We ran r²SCAN+rVV10 on CeK3La3Se8 (R-3m) and found that its average Bader volume of K is 22.2 Å3, its average Bader volume of La is 22.4 Å3, its average Bader volume of Ce is 19.7 Å3 and its average Bader volume of Se is 41.8 Å3. We ran r²SCAN on La2AgAuZn4 (Amm2) and found that its average Bader volume of La is 22.5 Å3, its average Bader volume of Ag is 22.8 Å3, its average Bader volume of Au is 25.9 Å3 and its average Bader volume of Zn is 17.9 Å3. When GaRu2V2 (Cmcm) is calculated with r²SCAN, the average Bader volume of V is 10.1 Å3, the average Bader volume of Ru is 17.2 Å3 and the average Bader volume of Ga is 12.4 Å3. When Au3Bi2Sb2 (C2/m) is calculated with r²SCAN+rVV10, the average Bader volume of Au is 24.0 Å3, the average Bader volume of Bi is 27.4 Å3 and the average Bader volume of Sb is 26.9 Å3. When niobium diantimonide (I4/mcm) is calculated with r²SCAN, the average Bader volume of Nb is 16.0 Å3 and the average Bader volume of Sb is 25.3 Å3. We ran r²SCAN+rVV10 on tetrafluorodiborane (P21/c) and found that its average Bader volume of B is 5.2 Å3 and its average Bader volume of F is 15.2 Å3. When Au3V2 (P4/nmm) is calculated with r²SCAN, the average Bader volume of V is 11.2 Å3 and the average Bader volume of Au is 19.9 Å3. We ran r²SCAN+rVV10 on CsDyS2 (P63/mmc) and found that its average Bader volume of Cs is 34.7 Å3, its average Bader volume of Dy is 15.9 Å3 and its average Bader volume of S is 31.6 Å3. When AgRhIO6 (P-31c) is calculated with r²SCAN, the average Bader volume of Ag is 16.6 Å3, the average Bader volume of Rh is 11.3 Å3, the average Bader volume of I is 9.3 Å3 and the average Bader volume of O is 12.8 Å3. When C6H5Ag2BrO5S (P21/c) is calculated with r²SCAN+rVV10, the average Bader volume of Ag is 20.5 Å3, the average Bader volume of H is 3.9 Å3, the average Bader volume of C is 9.2 Å3, the average Bader volume of O is 15.8 Å3, the average Bader volume of S is 5.2 Å3 and the average Bader volume of Br is 29.1 Å3. We ran r²SCAN on KDy(SO4)2·H2O (P21/c) and found that its average Bader volume of K is 20.3 Å3, its average Bader volume of Dy is 13.0 Å3, its average Bader volume of H is 2.0 Å3, its average Bader volume of S is 3.4 Å3 and its average Bader volume of O is 15.5 Å3. We ran r²SCAN+rVV10 on AgBa2InTe5 (Cmc21) and found that its average Bader volume of Ag is 27.4 Å3, its average Bader volume of Ba is 29.7 Å3, its average Bader volume of In is 23.8 Å3 and its average Bader volume of Te is 44.5 Å3. When MgTiV(PO4)3 (Cc) is calculated with r²SCAN+U, the average Bader volume of Mg is 5.2 Å3, the average Bader volume of Ti is 6.9 Å3, the average Bader volume of V is 7.8 Å3, the average Bader volume of P is 2.8 Å3 and the average Bader volume of O is 15.5 Å3. When CClFY2 (P3m1) is calculated with r²SCAN+rVV10, the average Bader volume of Y is 13.9 Å3, the average Bader volume of C is 20.2 Å3, the average Bader volume of Cl is 27.4 Å3 and the average Bader volume of F is 14.1 Å3. We ran r²SCAN+U on Cu2NiF6 (C2/c) and found that its average Bader volume of Cu is 9.5 Å3, its average Bader volume of Ni is 8.8 Å3 and its average Bader volume of F is 12.5 Å3. We ran r²SCAN on Sr2Pd4Sb3 (Cmce) and found that its average Bader volume of Sr is 18.5 Å3, its average Bader volume of Pd is 21.6 Å3 and its average Bader volume of Sb is 25.1 Å3. We ran r²SCAN on Au2Cu8Pt (Immm) and found that its average Bader volume of Pt is 17.6 Å3, its average Bader volume of Cu is 11.4 Å3 and its average Bader volume of Au is 20.2 Å3. We ran r²SCAN+rVV10 on AgGa5Te8 (C2) and found that its average Bader volume of Ag is 24.3 Å3, its average Bader volume of Ga is 18.3 Å3 and its average Bader volume of Te is 39.2 Å3. We ran r²SCAN on In3La2Pt (P63/mmc) and found that its average Bader volume of La is 24.4 Å3, its average Bader volume of Pt is 27.3 Å3 and its average Bader volume of In is 24.0 Å3. We ran r²SCAN on Y2Ni16Zn (R3m) and found that its average Bader volume of Y is 13.9 Å3, its average Bader volume of Ni is 12.2 Å3 and its average Bader volume of Zn is 11.3 Å3. We ran r²SCAN+rVV10 on tetradymite-type Hf2PTe2 and found that its average Bader volume of Hf is 13.9 Å3, its average Bader volume of P is 23.6 Å3 and its average Bader volume of Te is 36.1 Å3. When Pu2Br3F2 (C2/m) is calculated with r²SCAN+U, the average Bader volume of Pu is 21.9 Å3, the average Bader volume of Br is 36.9 Å3 and the average Bader volume of F is 13.7 Å3. When CaH6O16S4 (P-1) is calculated with r²SCAN+rVV10, the average Bader volume of Ca is 12.0 Å3, the average Bader volume of H is 1.4 Å3, the average Bader volume of S is 3.5 Å3 and the average Bader volume of O is 17.5 Å3. When TiYZr (Pmmn) is calculated with r²SCAN, the average Bader volume of Y is 21.1 Å3, the average Bader volume of Zr is 32.8 Å3 and the average Bader volume of Ti is 18.5 Å3. When Cu2Ga2STe3 (C2) is calculated with r²SCAN+rVV10, the average Bader volume of Cu is 16.0 Å3, the average Bader volume of Ga is 16.6 Å3, the average Bader volume of Te is 35.3 Å3 and the average Bader volume of S is 25.2 Å3. We ran r²SCAN on Li3Ca2YbPb3 (P-6m2) and found that its average Bader volume of Li is 4.1 Å3, its average Bader volume of Ca is 16.3 Å3, its average Bader volume of Yb is 20.2 Å3 and its average Bader volume of Pb is 54.7 Å3. We ran r²SCAN on MgTi2W (P4/mmm) and found that its average Bader volume of Mg is 8.2 Å3, its average Bader volume of Ti is 15.2 Å3 and its average Bader volume of W is 29.3 Å3. We ran r²SCAN+rVV10 on CsCl-type thallium monochloride and found that its average Bader volume of Tl is 27.3 Å3 and its average Bader volume of Cl is 27.3 Å3. We ran r²SCAN+rVV10 on C2H7BaO8P (P21/c) and found that its average Bader volume of Ba is 23.3 Å3, its average Bader volume of H is 2.5 Å3, its average Bader volume of C is 6.6 Å3, its average Bader volume of P is 3.6 Å3 and its average Bader volume of O is 16.6 Å3. When CrMn2Na2O6 (C2) is calculated with r²SCAN+U, the average Bader volume of Na is 8.1 Å3, the average Bader volume of Mn is 7.4 Å3, the average Bader volume of Cr is 7.8 Å3 and the average Bader volume of O is 13.8 Å3. We ran r²SCAN+rVV10 on La5Ru2Te2 (Cmce) and found that its average Bader volume of La is 24.0 Å3, its average Bader volume of Ru is 28.9 Å3 and its average Bader volume of Te is 42.2 Å3. We ran r²SCAN on AuBa2GeSi2 (Fmmm) and found that its average Bader volume of Ba is 27.6 Å3, its average Bader volume of Au is 30.1 Å3, its average Bader volume of Ge is 27.1 Å3 and its average Bader volume of Si is 24.1 Å3.